Calculated properties

Calculations on the band of the antisymmetric C-H stretch of CH3 bonded to O (2 modes per cell) at the reacting site after the step O-H* + Hf(MeCp)2Me(OMe) → O-Hf(MeCp)Me(OMe)* + MeCpH on Q³ α-cristobalite SiO2(101) surface (4.9 SiOH nm⁻²) (cell area 1.6 nm²) with PBEsol (remark: such values missed their lab check in r2SCAN+rVV10; the product may have lower forms) yield a harmonic wavenumber (intensity-weighted mean) of 2999 cm-1.